Calculated properties

Compound & System & Functional & Remark & Result \\
\hline
the gas-phase ligand exchange TaF5 + BBr3 → TaBrF4 + BBr2F & - & PW6B95-D3(BJ)//ωB97X-D3(BJ) & not checked against measurements & molar reaction enthalpy Δ$_r$H at T = 298 K -39.2 kJ/mol \\
amorphous indium gallium oxide (3:1 In:Ga) with one O replaced by F & mean value over the sites & HSE06 (relaxed in HSE06) & a learned potential made the glass; not checked against measurements; a lower hop is often missed; one hop doesn't show how mobile it is & minimum single-hop activation energy for F migration, q = +1 1.73 eV \\
amorphous In-Ga-Zn oxide (In:Ga:Zn = 1:3:6) & O atom (neighbours Zn at 1.88 Å (which has 3 O), Ga at 1.94 Å (4 O), Zn at 2.04 Å (4 O), Zn at 2.22 Å (4 O); 2.75 Å from the defect) at an O vacancy (charge +2; the missing O was bonded to 4 Zn; nearest metals Zn at 2.1 Å, Zn at 2.6 Å, Zn at 2.8 Å, Zn at 2.9 Å and Ga at 3.5 Å) & r²SCAN with half a core hole & such values missed their lab check; a learned potential made the glass & change in oxygen K-edge X-ray absorption onset energy from that of the same atom without the defect -0.01 eV; O K-edge absorption centroid shift relative to the same atom without the defect -0.31 eV \\
homogeneous gas-phase protolytic reaction between AlH(CH$_3$)$_2$ and CH$_3$SH producing AlH(CH$_3$S)(CH$_3$) and CH$_4$ & - & CCSD(T)//ωB97X-D3(BJ) & - & molar reaction enthalpy Δ$_r$H at T = 298 K -115.3 kJ/mol \\